DFT results

We ran DD-r²SCAN on As on N's site next to F on N's site in wurtzite GaN in P63mc (net spin 1 μB at charge +1 and 0 μB at charge 0) (remark: one charge is never the lowest (negative U); from an extrapolated curve; such barriers missed their lab check, and real ones can be far lower) and found that its classical h⁺ capture barrier (CCD curve crossing, q_initial = 0) is 0.61 eV.
We ran HISS on vanadium at an interstitial site neighboring a gold substitutional in diamond cubic Si (net spin 2 μB at charge 0 and 3 μB at charge -1) (remark: from an extrapolated curve; such barriers missed their lab check, and real ones can be far lower) and found that its classical h⁺ capture barrier (CCD curve crossing, q_initial = -1) is 1.34 eV.
When the vacancy–titanium complex (VO–TiIn) in c-In2O3 (on the In site with 6 O neighbours at a mean 2.19 Å, net spin 1 μB at charge +2 and 0 μB at charge +1, in a metastable form at charge +1) is calculated with DD-r²SCAN (remark: a lower state was found; one charge is never the lowest (negative U); the pair isn't bound at some charges; the host also self-traps holes; such barriers missed their lab check, and real ones can be far lower), the classical h⁺ capture barrier (CCD curve crossing, q_initial = +1) is 1.42 eV.
We ran HSE06 on the titanium–magnesium complex (TiSi–MgSi) in beta-Si3N4 (net spin 1 μB at charge -1 and 0 μB at charge -2) (remark: from an extrapolated curve; such barriers missed their lab check, and real ones can be far lower) and found that its classical h⁺ capture barrier (CCD curve crossing, q_initial = -2) is 0.12 eV and its Marcus barrier for hole capture in charge state -2 is 0.07 eV.